First-principles data

formula & symmetry & system & method & remark & result \\
\hline
m-HfO₂ & - & carbon–lithium defect pair (C_O–Liᵢ), defect charge -1, O site with CN = 4, host d(O–Hf) = 2.14–2.25 Å & r²SCAN & such values missed their lab check & initial-state O 1s core-level binding energy shift relative to the pristine crystal for an atom 3.3 Å from the defect center -0.18 eV; initial-state ΔE_B(O 1s), defective minus perfect crystal, for a single atom 3.6 Å from the defect centre (lower signed value of 2 site types there) -0.42 eV; O 1s BE shift vs. defect-free bulk in the initial-state approximation (single atom 3.6 Å from the defect centre, higher-valued of 2 environments at this distance) -0.27 eV; initial-state O 1s core-level binding energy shift relative to the pristine crystal for an atom 4.2 Å from the defect center -0.40 eV; initial-state O 1s core-level binding energy shift relative to the pristine crystal for an atom 5.2 Å from the defect center -0.38 eV \\
monoclinic ZrO₂ & P2₁/c, monoclinic & substitutional gold on the zirconium site (Au_Zr), charge state -3 & r²SCAN & such values missed their lab check & O 1s ΔBE (initial state, defective minus perfect crystal, 2-atom average at 3.4 Å from the defect center) -0.37 eV; initial-state O 1s core-level binding energy shift relative to the pristine crystal for an atom 3.5 Å from the defect center -0.43 eV; initial-state O 1s core-level binding energy shift relative to the pristine crystal for an atom 3.9 Å from the defect center -0.32 eV \\
alpha-Al₂O₃ & - & gallium–silicon defect pair (Ga_Al–Si_Al), charge state +1 & r²SCAN & such values missed their lab check & initial-state O 1s core-level binding energy shift relative to the pristine crystal for an atom 0.8 Å from the defect center 0.88 eV; initial-state O 1s core-level binding energy shift relative to the pristine crystal for an atom 2.0 Å from the defect center 0.42 eV; initial-state O 1s core-level binding energy shift relative to the pristine crystal for an atom 2.1 Å from the defect center 0.61 eV; initial-state O 1s core-level binding energy shift relative to the pristine crystal for an atom 2.2 Å from the defect center 0.92 eV; initial-state O 1s core-level binding energy shift relative to the pristine crystal for an atom 2.5 Å from the defect center 0.88 eV; initial-state O 1s core-level binding energy shift relative to the pristine crystal for an atom 2.7 Å from the defect center 0.47 eV \\
ZrHfO₄ & Pc, monoclinic & nitrogen–tantalum defect pair (N_O–Ta_Hf), polar orthorhombic polymorph, (001) planes occupied alternately by hafnium and zirconium, defect of net charge 0 at the oxygen position 2.13 to 2.25 Å from 2 Hf and 2.13 to 2.26 Å from 2 Zr & r²SCAN & such values missed their lab check & initial-state O 1s core-level binding energy shift relative to the pristine crystal for an atom 2.1 Å from the defect center 0.17 eV; O 1s ΔBE (initial state, defective minus perfect crystal, 2-atom average at 2.2 Å from the defect center) 0.11 eV; initial-state ΔE_B(O 1s), defective minus perfect crystal, for a single atom 2.6 Å from the defect centre (lower signed value of 2 site types there) 0.22 eV; O 1s BE shift vs. defect-free bulk in the initial-state approximation (single atom 2.6 Å from the defect centre, higher-valued of 2 environments at this distance) 0.34 eV; initial-state O 1s core-level binding energy shift relative to the pristine crystal for an atom 2.9 Å from the defect center 0.14 eV; initial-state O 1s core-level binding energy shift relative to the pristine crystal for an atom 3.1 Å from the defect center -0.06 eV \\
β-Ga₂O₃ & - & beryllium–vacancy defect pair (Be_Ga–v_O), charge state -1, O site with 3 Ga neighbours at 1.84–1.94 Å and Ga site with 6 O neighbours at 1.94–2.07 Å & r²SCAN & such values missed their lab check & initial-state O 1s core-level binding energy shift relative to the pristine crystal for an atom 3.9 Å from the defect center -0.18 eV; O 1s ΔBE (initial state, defective minus perfect crystal, 2-atom average at 4.1 Å from the defect center) -0.57 eV \\
hexagonal La₂O₃ & P3̄m1, trigonal & hafnium–yttrium defect pair (Hf_La–Y_La), defect charge +1, O site with CN = 4, host d(O–La) = 2.37–2.45 Å & r²SCAN & such values missed their lab check & O 1s ΔBE (initial state, defective minus perfect crystal, 2-atom average at 5.4 Å from the defect center) 0.00 eV; initial-state O 1s core-level binding energy shift relative to the pristine crystal for an atom 6.4 Å from the defect center -0.08 eV \\
ZrSiO₄ & I4₁/amd, tetragonal & oxygen divacancy (v_O–v_O), charge state -2 & r²SCAN & such values missed their lab check & initial-state ΔE_B(O 1s), defective minus perfect crystal, for a single atom 2.3 Å from the defect centre (lower signed value of 2 site types there) -0.75 eV; O 1s BE shift vs. defect-free bulk in the initial-state approximation (single atom 2.3 Å from the defect centre, higher-valued of 2 environments at this distance) -0.19 eV; initial-state O 1s core-level binding energy shift relative to the pristine crystal for an atom 2.8 Å from the defect center -0.82 eV; initial-state O 1s core-level binding energy shift relative to the pristine crystal for an atom 3.0 Å from the defect center -0.74 eV; initial-state ΔE_B(O 1s), defective minus perfect crystal, for a single atom 3.2 Å from the defect centre (lower signed value of 2 site types there) -0.77 eV; O 1s BE shift vs. defect-free bulk in the initial-state approximation (single atom 3.2 Å from the defect centre, higher-valued of 2 environments at this distance) -0.58 eV \\